Computed values

| crystal | space group | case | method | remark | result |
|---|---|---|---|---|---|
| ordered Mg0.5Zn0.5O | R-3m, #166 | - | PET-OMAD-S (machine-learned potential) | without LO-TO splitting | top zone-centre optical mode 535 1/cm |
| zincblende gallium bismuthide | - | uniaxial strain ε = +0.5% along [110] | GGA-PBEsol | - | near-Fermi-level density of states (DOS, window half-width ≈ 0.2 eV) 0.097 states/eV per atom; strain energy per atom 0.101 meV per atom; σ (uniaxial, tension positive) 0.266 GPa |
| Mg10TlPb | C2 | - | PBE+D3(BJ) | doubtful: it includes the strain energy of another functional's geometry | enthalpy of formation -0.01 eV per atom |
| RuIrSi2 | P2_1, #4 | fixed RuNiSi2 cell | GGA-PBEsol | - | mean nearest-neighbour distance 2.405 angstrom; ⟨dNN⟩ (Ir site, 13-fold coordination) 2.621 angstrom |